First-principles data

[RPBE//r2SCAN+rVV10] amorphous SiO2 with a surface F coverage of 4.1 nm⁻², etch step (*O)2SiF2 + CF2(g) → (*O)SiF2-CF2-*O (CF2 inserting into the Si-O back bond; once the site has reacted with 1 HF), initial bond lengths of one Si at the site: Si–F 1.56, 1.57 Å and Si–O 1.60, 1.60 Å, 1.60 Å bond cleaved, 1.45 nm² cell (remark: r2SCAN+rVV10 missed its lab check on barriers; one patch of a glass that a learned potential made; one site of one small amorphous model; the surface is metastable, as it has a lower form): energy barrier from the adsorbed reactants to the transition state = 0.73 eV, energy of the transition state with respect to the infinitely separated reactants = 0.89 eV, back-reaction barrier = 0.96 eV, effective activation energy Ea,eff (greatest rise from any state to any later state) = 0.89 eV
[RPBE//r2SCAN+rVV10] Si(111) with a monolayer of H (one on each outermost Si atom), etch step (*Si)3SiI + HI(g) → (*Si)2SiI2 + *SiH (HI breaking the Si-Si back bond), computational cell spanning 1.15 nm² in the surface plane (remark: r2SCAN+rVV10 missed its lab check on barriers): energy barrier from the adsorbed reactants to the transition state = 2.33 eV, energy of the transition state with respect to the infinitely separated reactants = 2.39 eV, back-reaction barrier = 1.06 eV, effective activation energy Ea,eff (greatest rise from any state to any later state) = 2.39 eV